Simulation summary

When Hg3Te2Cl2 (I213) is measured, the band gap is 3.0 eV. r2SCAN+D4 gives Hg₃Te₂Cl₂ in I2₁3, cubic a calculated band-gap energy of 2.20 eV. DFT-HSE06 gives Ca₂C₃ in Fdd2, orthorhombic a calculated band-gap energy of 1.49 eV. DFT-HSE06 predicts that LiKS in P4/nmm, tetragonal has a calculated band-gap energy of 4.17 eV. DFT-HSE06 predicts that IrAsS in Pca2₁, orthorhombic has a calculated band-gap energy of 2.22 eV. DD-r2SCANH with spin-orbit coupling gives LuOI (lutetium oxide iodide) in P4/nmm, tetragonal a calculated band-gap energy of 4.89 eV. In the lab, NiO(OH) (phase not stated) shows an optical gap of 1.75 eV (approximate, n-type, charged electrode material, optical absorption). DFT-HSE06 predicts that NiO(OH) (nickel(III) oxyhydroxide) in Pmn2₁, orthorhombic has a calculated band-gap energy of 0.27 eV. r2SCAN+U predicts that MoRb₂F₆ in I4/m, tetragonal has a calculated band-gap energy of 2.09 eV. r2SCAN+rVV10 predicts that K₂SiN₂ in Ibam, orthorhombic has a calculated band-gap energy of 2.68 eV. DFT-PBE predicts that Mo₂TiN₃ in P6₃/mmc, hexagonal has a calculated band-gap energy of 0.00 eV. DFT-HSE06 gives KB3O5 in Pmc21 a calculated band-gap energy of 5.86 eV. PBE0 gives RbF₂ in I4/mmm, tetragonal a calculated band-gap energy of 4.77 eV. Experiment gives Y2Ir3Si5 (Ibam) a band gap of 0 eV (a metal, no gap). DFT-r2SCAN predicts that Y2Ir3Si5 in Cmc21 has a calculated band-gap energy of 0.00 eV. DFT-HSE06 predicts that In₃Li₃K₂O₇ in P31m, trigonal has a calculated band-gap energy of 3.48 eV. DFT-r2SCAN gives NiLaH₇ in P6₃/mmc, hexagonal a calculated band-gap energy of 0.00 eV. DFT-r2SCAN predicts that Fe₄Sr₂Ba₂O₉ in P4/mmm, tetragonal has a calculated band-gap energy of 0.67 eV. DFT-r2SCAN predicts that CdAuNb₆ in R-3m, rhombohedral (spin-paired calculation) has a calculated band-gap energy of 0.00 eV.